Within GFN1-xTB (tight binding), the neutral point defect N_i in Li3Ti8O16 (P-4m2, #115) (27-atom supercell) is found to have an electronic DOS in a window of about ±0.4 eV centered on the Fermi energy of 0.365 states/eV per atom.

Within r2SCAN+rVV10, a neutral Pt-on-Sc antisite in CaScPt4 (F-43m) (24-atom cell) is found to have an electronic DOS in a window of about ±0.4 eV centered on the Fermi energy of 0.625 states/eV per atom.

Pb substituting for Sn in bct Sn (I4/mmm) (12.5% Pb) was studied in DFT-PBE, where its electronic DOS in a window of about ±0.4 eV centered on the Fermi energy equals 0.560 states/eV per atom.

Within DFT-PBEsol, the point defect Pb_Bi in K2AgBiSb2 (P-4m2, #115) (1 out of 4) (remark: doubtful) is found to have an electronic DOS in a window of about ±0.4 eV centered on the Fermi energy of 0.247 states/eV per atom.

Within DFT-PBEsol, vanadium replacing manganese in MnCo2Ge (Fm-3m, #225) (V doping level: 12.5%) is found to have an electronic DOS in a window of about ±0.4 eV centered on the Fermi energy of 0.453 states/eV per atom, a spin polarization P close to the Fermi level of 46.66 %, a net magnetic moment of the simulation cell (spin only) of 38 μB and a largest atomic spin magnetic moment of 2.976 μB.

Within DFT-r2SCAN, the point defect Fe_Al (next to 6 Al, 4 Cu and 4 Ru) in RuCu2Al3 (Pmma, #51) (1 out of 12) is found to have an electronic DOS in a window of about ±0.4 eV centered on the Fermi energy of 0.291 states/eV per atom, a spin polarization P close to the Fermi level of 1.69 %, a net magnetic moment of the simulation cell (spin only) of 3.536 μB and a largest atomic spin magnetic moment of 3.055 μB.

The neutral point defect Va_Ta in TaNb3N4 (C2, #5) (32-atom supercell) was studied in DFT-PBEsol, where its electronic DOS in a window of about ±0.4 eV centered on the Fermi energy equals 0.223 states/eV per atom.

Within DFT (LDA), the neutral point defect W_i in WMo2ReS8 (Pmm2, #25) (24-atom supercell) (remark: doubtful: the cells may differ in a second way, such as a distortion that only some of them made, so their differences needn't come from the stated change) is found to have an electronic DOS in a window of about ±0.4 eV centered on the Fermi energy of 0.240 states/eV per atom.

Within DFT-PBEsol, NiSi (Pmmn, #59) is found to have an electronic DOS in a window of about ±0.4 eV centered on the Fermi energy of 0.277 states/eV per atom.

Within DFT (LDA), TiCoSi (Pnma, #62) is found to have an electronic DOS in a window of about ±0.4 eV centered on the Fermi energy of 0.766 states/eV per atom.

Within DFT (LDA), a two-dimensional (2D) nanosheet of In2SbBi (remark: doubtful) is found to have an electronic DOS in a window of about ±0.4 eV centered on the Fermi energy of 0.279 states/eV per atom.

Mg3Ni20B6 (Fm-3m, #225) was studied in DFT-PBEsol (remark: doubtful), where its electronic DOS in a window of about ±0.4 eV centered on the Fermi energy equals 0.735 states/eV per atom.

Within DFT-PBE, a neutral Hf vacancy (site 2 of 2) in Hf2CuAl3 (Cm) (36-atom cell) is found to have an electronic DOS in a window of about ±0.4 eV centered on the Fermi energy of 0.399 states/eV per atom.

orthorhombic PtSi (Pnma, #62) was studied in DFT-PBE, where its electronic DOS in a window of about ±0.4 eV centered on the Fermi energy equals 0.263 states/eV per atom.

Within DFT-r2SCAN, a neutral Sn vacancy in MgSnN2 (P-6m2) (32-atom cell) is found to have an electronic DOS in a window of about ±0.4 eV centered on the Fermi energy of 0.534 states/eV per atom.

Within DFT-PBE, a neutral Nb-on-In antisite in ScNbInC (P63mc) (32-atom cell) is found to have an electronic DOS in a window of about ±0.4 eV centered on the Fermi energy of 0.526 states/eV per atom.

The neutral point defect Va_Ti in TiAl3 (Cmmm, #65) (36-atom supercell) was studied in DFT-r2SCAN, where its electronic DOS in a window of about ±0.4 eV centered on the Fermi energy equals 0.476 states/eV per atom.

The point defect Zr_Hf (3-fold site) in HfMoN2 (P-6, #174) (Zr doping level: 16.7%) was studied in DFT-r2SCAN, where its electronic DOS in a window of about ±0.4 eV centered on the Fermi energy equals 0.196 states/eV per atom.

Within DFT-PBEsol, the point defect O_N (next to 2 Ti and 4 Zr) in Zr4TiCN4 (Immm, #71) (O doping level: 25%) is found to have an electronic DOS in a window of about ±0.4 eV centered on the Fermi energy of 0.395 states/eV per atom.

Within DFT (LDA), ZrSnSe4 (C2/m) is found to have an electronic DOS in a window of about ±0.4 eV centered on the Fermi energy of 0.287 states/eV per atom.

Within DFT-PBEsol, the point defect Li_Ni (site 2 of 5) in IrPd2Ni5Si8 (Pm, #6) (Li doping level: 20%) is found to have an electronic DOS in a window of about ±0.4 eV centered on the Fermi energy of 0.320 states/eV per atom.

Within SCAN, Nb8C3N3 (C222) is found to have an electronic DOS in a window of about ±0.4 eV centered on the Fermi energy of 0.418 states/eV per atom.

Zn substituting for Al in TiNbRu4Al2 (R-3m) (25% Zn) was studied in DFT-PBE (remark: doubtful), where its electronic DOS in a window of about ±0.4 eV centered on the Fermi energy equals 0.577 states/eV per atom.

The point defect Cl_S (next to 1 Ta and 2 W) in a sheet of TaWS4 (Cl doping level: 6.25%) was studied in DFT-PBE, where its electronic DOS in a window of about ±0.4 eV centered on the Fermi energy equals 0.338 states/eV per atom.